| Crystal | Space group | System | Method | Isotropic ¹³C hyperfine coupling a [MHz] | Axial ¹³C hyperfine coupling b (A∥ = a + 2b) [MHz] | Net spin on the atom (in its Voronoi cell) [electrons] | Net s spin on the atom (in its PAW sphere) [electrons] | Net p spin on the atom (in its PAW sphere) [electrons] |
|---|---|---|---|---|---|---|---|---|
| 4H-SiC | P63mc | Al on Si's site next to a vacancy of C, 4H polytype, charge 0, spin 1/2, on the hexagonal site of C and the quasi-cubic site of Si, about Cs symmetry, nucleus: C with 4 Si at 1.87 to 1.89 Å, 1.87 Å from the atom with the most spin | hybrid DFT (HSE06) | 19.1 | 4.89 | 0.051 | 0.003 | 0.022 |